Calculated properties

crystal; space group; theory; remark; formation energy [eV/atom]
BiZnV; I4/mmm; DFT (r2SCAN); -; 0.08
RhCu3; P63/mmc; SG4; -; 0.07
Al3In2Sc2As7; Cm; DFT (r2SCAN); -; -0.54
Co2Mg2Si3; C2/m; DFT (r2SCAN); -; -0.32
Ni5Ru; Amm2; DFT (PBEsol); -; 0.09
AlCuOTe; P4/nmm; DFT (r2SCAN); -; -1.10
Rh3YbB2; P6/mmm; MACE-MPA-0 (machine-learned potential); -; -0.72
Pt5Si; P-62m; DFT (r2SCAN); doubtful: it includes the strain energy of another functional's geometry; -0.12
Ir6CrTi; P-6m2; hybrid DFT (HSE06); -; -0.39
InNi2La; Pmma; RPA@r2SCAN; -; -0.39
Al2Ir3Mn; P-3m1; DFT (r2SCAN); -; -0.84
BaCdPF; P4/nmm; SevenNet-0 (machine-learned potential); -; -1.82
Al2TaHf3C2; P-3m1; DFT (PBEsol); -; -0.70
Sn4AuPt3Sr2; P-4m2; DFT (PBEsol); -; -0.75
Al4Au2PtPdCa2; Amm2; DFT (r2SCAN); -; -0.82
Ag3Sr; R-3m; DFT (PBEsol); -; -0.16
ordered Sr0.5Ca1.5IrAgN; Fmmm; vdW-DF2; -; -0.84
PbGe4SiN8; I-4; PET-OMat-S (machine-learned potential); -; 0.06
Sb4GaAs5; I-4; PET-OMat-S (machine-learned potential); -; 0.12
Au2Pt9Mn; P4/mmm; revTPSS; -; -0.10
Cr3Pt; Pm-3m; hybrid DFT (HSE06); doubtful: it includes the strain energy of another functional's geometry; 0.92
SnVO4; Pmc21; DFT (PBEsol); -; -1.94
Zn2BeMgO4; I-42m; MACE-MPA-0 (machine-learned potential); -; -2.16
Ca2Pd4As3Sb; P-4m2; DFT (r2SCAN); -; -0.76